Calculations on Pb2In (I4/mmm) (on the lattice of Hg2In) with DFT-PBEsol yield an electronic density of states near the Fermi level (within about 0.2 eV) of 0.489 states/eV per atom and a mean Fermi speed of 13.05 10⁵ m/s.
With LAK, we obtain for Zn₂PbBi (Pm) an electronic density of states near the Fermi level (within about 0.2 eV) of 0.370 states/eV per atom and a mean Fermi speed of 9.991 10⁵ m/s.
With PBE+D3(BJ), we obtain for Cu₂ZnSnO₄ (P4mm) (pressurized to 1.5 GPa) an electronic density of states near the Fermi level (within about 0.2 eV) of 0.305 states/eV per atom.
With DFT-r2SCAN, we obtain for Hg₂SSe (Amm2) (pressurized to 1 GPa) an electronic density of states near the Fermi level (within about 0.2 eV) of 0.328 states/eV per atom and a mean Fermi speed of 5.701 10⁵ m/s.
Calculations on Ag₄NCl (P6̄m2) (lattice parameters set to Na₄NCl values) with rev-vdW-DF2 yield an electronic density of states near the Fermi level (within about 0.2 eV) of 0.276 states/eV per atom.
Calculations on TaMo (R3̄m) (ε_biax = +1.5% in the (0001) plane) with DFT-PBEsol yield an electronic density of states near the Fermi level (within about 0.2 eV) of 0.760 states/eV per atom and an average of the two in-plane principal stresses (tension taken as positive) of 4.803 GPa.
Calculations on 1T-PtSe₂ (ε_biax = -1.5% in the (0001) plane) with DFT-r2SCAN yield an electronic density of states near the Fermi level (within about 0.2 eV) of 0.191 states/eV per atom.
Calculations on ZnSnAsSb (R3m) (+2% [11̄00] uniaxial strain, lateral dimensions fixed) with DFT-PBE (remark: doubtful) yield an electronic density of states near the Fermi level (within about 0.2 eV) of 0.045 states/eV per atom.
With rev-vdW-DF2, we obtain for TaMo₇ (C2/m) (pressurized to 4 GPa) an electronic density of states near the Fermi level (within about 0.2 eV) of 0.560 states/eV per atom.
Calculations on Ag₂I₃ (R3̄c) (pressurized to 3 GPa) with GFN1-xTB (tight binding) yield an electronic density of states near the Fermi level (within about 0.2 eV) of 0.872 states/eV per atom.
Calculations on rock-salt ZrN (-1% [110] uniaxial strain) with PW91 yield an electronic density of states near the Fermi level (within about 0.2 eV) of 0.333 states/eV per atom, a mean Fermi speed of 10.18 10⁵ m/s, an elastic strain energy of 1.186 meV/atom and an axial stress under uniaxial loading (tensile positive) of -3.300 GPa.
With DFT-PBE, we obtain for Ba₂HgGeO₅ (Pmm2) an electronic density of states near the Fermi level (within about 0.2 eV) of 0.144 states/eV per atom.
Calculations on Au4PbSiP2Sb2 (Amm2) with rSCAN yield an electronic density of states near the Fermi level (within about 0.2 eV) of 0.316 states/eV per atom.
With revPBE, we obtain for FeNiCdZn (Pmm2) an electronic density of states near the Fermi level (within about 0.2 eV) of 0.613 states/eV per atom, a mean Fermi speed of 3.466 10⁵ m/s, a spin polarization around the Fermi energy of -49.54 % and a maximum spin magnetic moment on a single atom of 2.729 μ_B.
With WC, we obtain for Cu3In (P-3m1) (at 6 GPa) (remark: doubtful) an electronic density of states near the Fermi level (within about 0.2 eV) of 0.288 states/eV per atom.
With rSCAN, we obtain for SnGe₇ (Cm) (pressurized to 2 GPa) an electronic density of states near the Fermi level (within about 0.2 eV) of 0.013 states/eV per atom.
Calculations on a 2D sheet of Zr₂SSe₃ (lattice parameters set to Mo₂SSe₃ values) with DFT-PBE (remark: doubtful) yield an electronic density of states near the Fermi level (within about 0.2 eV) of 0.525 states/eV per atom.
With RPBE, we obtain for CoNiGeSi (Pm) (-1.6% [100] uniaxial strain) an electronic density of states near the Fermi level (within about 0.2 eV) of 0.383 states/eV per atom, an elastic strain energy of 0.906 meV/atom and an axial stress under uniaxial loading (tensile positive) of -1.579 GPa.
Calculations on InAlO₃ (Pm3̄m) with DFT (LDA) yield an electronic density of states near the Fermi level (within about 0.2 eV) of 0.256 states/eV per atom, a Voigt–Reuss–Hill shear modulus of 94.73 GPa, a Hill-averaged Young's modulus of 246.8 GPa, a C11 of 318.0 GPa, a C12 of 153.2 GPa and a C44 of 104.0 GPa.
Calculations on HfMoP2 (Imm2) (-2.4% uniaxial strain along [001], other dimensions held) with SCAN yield an electronic density of states near the Fermi level (within about 0.2 eV) of 0.153 states/eV per atom and a mean Fermi speed of 3.338 10⁵ m/s.
With rev-vdW-DF2, we obtain for MoCo₂ (Fd3̄m) ((001)-plane biaxial strain: +2.4%, cell clamped out of plane) an electronic density of states near the Fermi level (within about 0.2 eV) of 1.672 states/eV per atom, a spin polarization around the Fermi energy of -28.78 % and a maximum spin magnetic moment on a single atom of 0.736 μ_B.
With DFT-r2SCAN, we obtain for Ti4Si3Ge (P2/m) (+1.2% biaxial strain in the (001) plane) an electronic density of states near the Fermi level (within about 0.2 eV) of 0.476 states/eV per atom.
With DFT-PBEsol, we obtain for PdIrGe (P6₃/mmc) (pressurized to 16 GPa) an electronic density of states near the Fermi level (within about 0.2 eV) of 0.485 states/eV per atom.
With revTPSS, we obtain for GeSb₂Se₂Te₂ (R3̄m) an electronic density of states near the Fermi level (within about 0.2 eV) of 0.442 states/eV per atom.
With DFT-PBE, we obtain for Au3CuSn4 (P-3m1) an electronic density of states near the Fermi level (within about 0.2 eV) of 0.351 states/eV per atom.
With DFT-PBE, we obtain for Ag₅CuSn₂ (Pmm2) ((100)-plane biaxial strain: -3%, cell clamped out of plane) an electronic density of states near the Fermi level (within about 0.2 eV) of 0.274 states/eV per atom and an average of the two in-plane principal stresses (tension taken as positive) of -6.538 GPa.
With DFT-PBE, we obtain for CsCuCl₃ (P6₃/mmc) an electronic density of states near the Fermi level (within about 0.2 eV) of 1.066 states/eV per atom.
With WC, we obtain for Zr₂InC MAX phase (-1% [0001] uniaxial strain) an electronic density of states near the Fermi level (within about 0.2 eV) of 0.297 states/eV per atom.
Calculations on Ge₄O₅ (I4/m) with r²SCAN+rVV10 yield an electronic density of states near the Fermi level (within about 0.2 eV) of 0.206 states/eV per atom.
Calculations on CuZn3O4 (C2/m) (-1.5% biaxial strain in the (001) plane) with DFT (LDA) yield an electronic density of states near the Fermi level (within about 0.2 eV) of 0.196 states/eV per atom, a spin polarization around the Fermi energy of 0.50 %, a maximum spin magnetic moment on a single atom of 0.467 μ_B, an elastic strain energy of 4.569 meV/atom and an average of the two in-plane principal stresses (tension taken as positive) of -5.135 GPa.
Calculations on Mn₂OS (P6̄m2) (pressurized to 10 GPa) with DFT-PBEsol yield an electronic density of states near the Fermi level (within about 0.2 eV) of 0.611 states/eV per atom, a spin polarization around the Fermi energy of -56.27 % and a maximum spin magnetic moment on a single atom of 2.197 μ_B.
Calculations on ZrTiN₂ (P4/mmm) with vdW-DF2 yield an electronic density of states near the Fermi level (within about 0.2 eV) of 0.429 states/eV per atom and a mean Fermi speed of 7.007 10⁵ m/s.